DFT results

* Cu2O in Pn-3m, #224, vacant O site paired with H in an interstitial position, charge -1: r2SCAN Bader charge on a single O atom at 3.5 Å from the defect centre -1.10 e